Computed values

HfNbC2 (space group R-3m); r2SCAN meta-GGA; density: 10.38 g/cm^3; formation energy ΔE_cp relative to the most competing phases: -5 meV per atom; cohesive energy E_c: 7.90 eV/atom; N(E_F): 0.31 per eV per atom
tetragonal copper indium gallium telluride (Cu2InGaTe4) (space group I-4); r2SCAN meta-GGA; density: 5.93 g/cm^3; formation energy ΔE_cp relative to the most competing phases: 4 meV per atom; cohesive energy E_c: 3.11 eV/atom
tetragonal scandium platinum gallium germanide (Sc2Pt4GaGe) (space group P4/mmm); r2SCAN meta-GGA; density: 13.13 g/cm^3; formation energy ΔE_cp relative to the most competing phases: 134 meV per atom; cohesive energy E_c: 5.64 eV/atom; N(E_F): 0.41 per eV per atom
orthorhombic intermetallic ScPt2In2 (space group Pmmn); r2SCAN meta-GGA; density: 10.95 g/cm^3; formation energy ΔE_cp relative to the most competing phases: 10 meV per atom; cohesive energy E_c: 4.93 eV/atom; N(E_F): 0.46 per eV per atom
rhombohedral NaSbTe2 (space group R-3m); r²SCAN+rVV10; density: 5.36 g/cm^3; formation energy ΔE_cp relative to the most competing phases: -30 meV per atom; cohesive energy E_c: 2.77 eV/atom [measured: NaSbTe2 (cubic, Fm-3m): density 5.24 g/cm³ (X-ray density, metastable, quenched)]
orthorhombic chromium iron phosphide (CrFeP) (space group Pnma); r2SCAN meta-GGA; density: 6.71 g/cm^3; formation energy ΔE_cp relative to the most competing phases: -130 meV per atom; cohesive energy E_c: 4.36 eV/atom
orthorhombic lithium selenoindate (space group Pna21); r2SCAN meta-GGA; density: 4.40 g/cm^3; formation energy ΔE_cp relative to the most competing phases: -72 meV per atom; cohesive energy E_c: 3.31 eV/atom [measured: density 4.47 g/cm³ (orthorhombic)]
half-Heusler NiMgSb (space group F-43m); r2SCAN meta-GGA; density: 6.19 g/cm^3; cohesive energy E_c: 3.41 eV/atom; N(E_F): 0.476 per eV per atom
monoclinic barium cobalt oxide (Ba2CoO4) (space group P21/c); r²SCAN+U; density: 5.56 g/cm^3; formation energy ΔE_cp relative to the most competing phases: -19 meV per atom
rhombohedral zinc manganese titanium oxide (ZnMnTi2O6) (space group R3); r²SCAN+U; density: 4.92 g/cm^3; formation energy ΔE_cp relative to the most competing phases: 41 meV per atom
pyrochlore Lu2Ge2O7 (space group Fd-3m); r2SCAN meta-GGA; density: 8.53 g/cm^3; formation energy ΔE_cp relative to the most competing phases: -41 meV per atom; cohesive energy E_c: 6.14 eV/atom
trigonal Ti6ON2 (space group P-31m); r2SCAN meta-GGA; density: 5.03 g/cm^3; formation energy ΔE_cp relative to the most competing phases: 41 meV per atom; cohesive energy E_c: 6.10 eV/atom; N(E_F): 0.77 per eV per atom
monoclinic vanadium telluride (V5Te8) (space group C2/m); r2SCAN meta-GGA; density: 6.42 g/cm^3; formation energy ΔE_cp relative to the most competing phases: 20 meV per atom; cohesive energy E_c: 3.74 eV/atom; N(E_F): 0.40 per eV per atom
tetragonal intermetallic Ta4Nb4Ru (space group I4/mmm); r²SCAN+rVV10; density: 12.81 g/cm^3; formation energy ΔE_cp relative to the most competing phases: -5 meV per atom; cohesive energy E_c: 7.63 eV/atom; N(E_F): 0.99 per eV per atom
Sc2TiN3 (space group I4/mmm); r2SCAN meta-GGA; density: 4.67 g/cm^3; formation energy ΔE_cp relative to the most competing phases: 22 meV per atom; cohesive energy E_c: 6.60 eV/atom; N(E_F): 0.23 per eV per atom
orthorhombic hafnium tin carbide (Hf3SnC) (space group Cmcm); DFT (PBEsol); density: 12.43 g/cm^3; formation energy ΔE_cp relative to the most competing phases: -32 meV per atom; N(E_F): 0.42 per eV per atom